Computed values

We ran HSE06 on r2SCAN geometries on the nearest metal to an H on metal at an O vacancy holding one H (charge -1; with two electrons trapped on metals) in amorphous InGaZnO$_{4}$ (a-InGaZnO$_{4}$) (remark: such values missed their lab check; a learned potential made the glass; some sites may ionize in a larger cell; some sites include a lasting rearrangement of the glass; most sites are probably less stable than at charge +1) and found that its magnitude of the ⁶⁷Zn quadrupole coupling constant C_Q, averaged over 15 sites where the metal is Zn is 21.4 MHz, its minimum absolute nuclear quadrupole coupling constant C_Q of zinc-67 among 15 sites where that atom is zinc is 13.3 MHz, its maximum magnitude of the ⁶⁷Zn quadrupolar coupling constant C_Q over 15 sites where that atom is Zn is 31.8 MHz, its ⁶⁷Zn C_Q magnitude std. dev. (1σ, 15 Zn sites) is 4.9 MHz, its size of the quadrupole coupling C_Q of ⁶⁷Zn (mean over the 12 sites where it's bonded to 3 O and 1 H) is 21.3 MHz and its size of the quadrupole coupling C_Q of ⁶⁷Zn (mean over the 3 sites where it's bonded to 4 O and 1 H) is 21.6 MHz.